DFT results

* Ru(0001), with a quarter layer of O in hcp hollows (2×2), surface Ru atom (bonded to O and 9 Ru, and to O of the adsorbate; 1.1 Å below the adsorbate-free surface's top heavy atom; one of 6 alike) beside intact adsorbed RuO4, coverage 0.99 per nm²: PBEsol ΔSCF on r²SCAN+rVV10 geometries (remark: its lab check passed, but had no case like this; partly dissociated, with a bond stretched by over 18%; at best metastable, as a reacted form is lower) ruthenium 3d5/2 electron binding energy below the Fermi level after calibration against a single experimental peak 280.24 eV, E<sub>B</sub>(Ru 3d5/2) − E<sub>B</sub>(substrate Ru 3d5/2) 0.24 eV
* bare RuAl(110), surface Ru atom (bonded to 6 Al and 4 Ru, and to C of the adsorbate; 0.1 Å above the adsorbate-free surface's top heavy atom) beside reacted GaMe3 (split into CH3Ga (on Ru), CH3 (on Ru) and CH3 (on Al and Ru)), coverage 1.00 per nm²: PBEsol ΔSCF on r²SCAN+rVV10 geometries (remark: its lab check passed, but had no case like this; its calibration, in a metal, may not carry over; other products may be lower) ruthenium 3d5/2 electron binding energy below the Fermi level after calibration against a single experimental peak 278.80 eV